crystal  symmetry  system  method  remark  result  observed
gas-phase dissociative ionization e⁻ + Mg(SMe)2 → Mg(SMe) + SMe⁺ + 2 e⁻  -  -  r2SCAN-D4//ωB97X-D3(BJ)  not checked against measurements  thermochemical threshold energy at 0 K 12.12 eV  -
Hf(MeCp)2Me(OMe) adsorbed on Mo(110), with half a layer of O in threefold hollows (2×1)  -  coverage 0.55 per nm², reacted: split into HfC13H17O (on Mo and O) and CH3 (on Mo), 1 Hf-C bond opened  r2SCAN+rVV10  not checked against measurements; other products may be lower  reactive adsorption energy from the gas (negative if exothermic) -2.48 eV  -
the reaction Co(acac)3* → Co(acac)2* + acac* on Al/Co-terminated CoAl(110)  -  acac: acetylacetonate  RPBE//rev-vdW-DF2  DFT didn't follow the whole path  energy of the transition state relative to the gas-phase reactant 1.47 eV  -
the reaction RhH(CO)* → Rh(CO)* + H* on Rh(111)  -  -  harmonic transition-state theory on optB88-vdW//rev-vdW-DF2  the same calculation in rev-vdW-DF2 missed its lab check on barriers  log10 of the forward rate constant in s⁻¹ (200 °C) 11.7; log10 of the forward rate constant in s⁻¹ (300 °C) 12.1; log10 of the forward rate constant in s⁻¹ (400 °C) 12.4; log10 of the backward rate constant in s⁻¹ (300 °C, per site at unit coverages) 11.5  -
alpha-WB  No. 141  -  rev-vdW-DF2  not checked against measurements  formation energy -0.4 eV per atom  formation enthalpy = -71.1 kJ/mol (tetragonal, 298 K)
SiOCN glass (H atomic fraction 11%, model stoichiometry Si40O40N18C10H14)  -  one H2O molecule, most stable location in one simulation box, center-to-nearest-atom distance in undisturbed glass: 1.89 Å, shortest contact: O···H 1.82 Å  PBE0-D3(BJ) on r2SCAN+rVV10 geometries  not checked against measurements; the glass is a bond-switching model; for the intact gas, which may also react with the glass  solution energy (from the free gas, negative if bound) -0.61 eV  -
a-SiO2 surface, OH coverage 4.1 nm⁻²  -  etch step (*O)3SiF + HF(g) → (*O)2SiF2 + *OH (HF breaking the Si-O back bond), initial bond lengths at one Si site: Si–F 1.59 Å, Si–O 1.60, 1.63, 1.63 Å, cell area 1.45 nm²  r2SCAN+rVV10  one patch of a glass that a learned potential made; one site of one small amorphous model; the reference surface relaxed to a lower form; the surface is metastable, as it has a lower form  Si-F distance at the transition state (a bond that the reaction forms) 1.89 Å; O-H distance at the transition state (a bond that the reaction forms) 1.14 Å; F-H distance at the transition state (a bond that the reaction breaks) 1.23 Å; Si-O distance at the transition state (a bond that the reaction breaks) 1.80 Å; lower bound on the transition state's imaginary frequency 720 cm-1  -
C + Ga system (two neutral atoms in free space)  -  lowest state identified, spin-unrestricted SCF  scalar-relativistic r2SCAN  -  net number of unpaired spins (0.125 Å apart) 1; net number of unpaired spins (0.15 Å apart) 1; net number of unpaired spins (0.2 Å apart) 1; net number of unpaired spins (0.25 Å apart) 1; net number of unpaired spins (0.3 Å apart) 1; net number of unpaired spins (0.35 Å apart) 1  -
third transition state in the aqueous cleavage of the Si-O bond of Si-OH at a corner of the cage Si4O6, whose other corners bear H (a cluster model of SiO2) by HF  -  3 further explicit waters, etchant at 1 mol/L, associative path; at this point: Si-O forms  ωB97M-V/SMD//B3LYP-D4  -  Si-O Wiberg bond order (bond to the leaving group) 0.46; intrinsic atomic orbital charge on the central Si 1.91 e; intrinsic atomic orbital charge on the leaving O -0.69 e; Si-O Wiberg bond order (forming bond) 0.06  -
5-coordinate surface site on α-AlF3(01-12)  -  reaction Al* + 3 F* + 3 Sn(acac)2(g) → Al vacancy + Al(acac)3(g) + 3 SnF(acac)(g) at a top Al atom (originally bonded to 5 F), 1.92 nm² supercell  rev-vdW-DF2//r2SCAN+rVV10  r2SCAN+rVV10 missed its lab check on which materials etch  overall reaction energy per atom removed 3.07 eV  -
a-Al2O3 surface, OH coverage 7.2 nm⁻²  -  etch step *Al + *OH + HF(g) + NH3(g) → *Al-F + H2O(g) + NH3(g) (HF turning OH into H2O, with NH3 as the proton's relay), 1.11 nm² supercell  ωB97M-V//r2SCAN+rVV10  not checked against measurements; one patch of a glass that a learned potential made; the surface is metastable, as it has a lower form  co-adsorption energy of both molecules before reaction (negative if bound) -1.52 eV; reaction energy (from the separated reactants to the separated products) -0.62 eV; reaction energy (from the separated reactants to the adsorbed products, before desorption) -1.69 eV; desorption energy of both gaseous products 1.07 eV  -
loss of one H atom from adsorbed CH3C(O)NCH to the Co(0001) surface, leaving CH3C(O)NC* and H*  -  -  harmonic transition-state theory on r2SCAN+rVV10//rev-vdW-DF2  the same calculation in rev-vdW-DF2 missed its lab check on barriers  log10 of the forward rate constant in s⁻¹ (200 °C) 8.2; log10 of the forward rate constant in s⁻¹ (300 °C) 9.2; log10 of the forward rate constant in s⁻¹ (400 °C) 9.8; log10 of the backward rate constant in s⁻¹ (300 °C, per site at unit coverages) 6.6  -
T-phase (P42/nmc) HfO2 (110) film with 6 layers of metal ions and vacuum on both sides  -  3.6 × 3.6 × 5.2 Å cell setting, surface peroxide formed by adding 1 O per face per 26 Å² cell  PBEsol on r2SCAN+rVV10 geometries  not checked against measurements; it may have no barrier to the lower form; only metastable  surface energy (mean of both faces, relative to the crystal and free O2 at 0 K) 1.8 J/m²; energy relative to the bulk monoclinic (P21/c) phase and free O2 at 0 K 612.8 meV per cation; magnitude of the difference between its faces' vacuum levels 0.00 eV  -
N on O's site in amorphous InGaZnO4 (cooled at 3 K/ps)  -  at an O site originally bonded to Ga at 1.82 Å, Zn at 1.91 Å, In at 2.07 Å  HISS  a learned potential made the glass; not checked against measurements, and a related check on crystals missed; one site in one model  reaction energy of filling the O vacancy (negative if favourable) (from ½N2, charge 0 when empty and -1 when filled, Fermi level at the conduction band minimum) -0.31 eV; reaction energy of filling the O vacancy (negative if favourable) (from ½N2, charge +2 when empty and -1 when filled, Fermi level at the conduction band minimum) -2.66 eV  -
β-Si3N4(0001) with 6.0 NH2/nm² and 6.0 NH/nm²  -  band of the bend of NH bonded to two Si (the 2nd highest in wavenumber of 4 such; one mode per cell) at the reacting site after the step N-HfCl3* + NH3 → N-HfCl2(NH2)* + HCl (earlier: HfCl4 binds at N-H and loses Cl as HCl), 1.5 nm² surface cell  r2SCAN+rVV10  such values missed their lab check in r2SCAN+rVV10; the product may have lower forms  harmonic wavenumber 1152 cm-1; harmonic wavenumber with D in place of H 992 cm-1  -
monoclinic Ga2O3  -  Be dopant on a Ga site, q = -1 defects at 1x10^20 cm^-3 on fourfold (tetrahedral) Ga sites, ignoring scattering from mobile carriers  PBEsol (partly with r2SCAN force constants) + T-matrix and Boltzmann transport  the same calculation in r2SCAN missed its lab check on dopants that give free carriers; the change in the bonds probably reaches beyond the atoms calculated  mean phonon-defect scattering rate from the mass change alone (1.5 THz) 0.32 ns⁻¹; mean phonon-defect scattering rate from the mass change alone (2 THz) 1.1 ns⁻¹; mean phonon-defect scattering rate from the mass change alone (3 THz) 5.3 ns⁻¹; mean phonon-defect scattering rate from the mass change alone (4 THz) 20 ns⁻¹; mean phonon-defect scattering rate from the mass change alone (6 THz) 48 ns⁻¹  -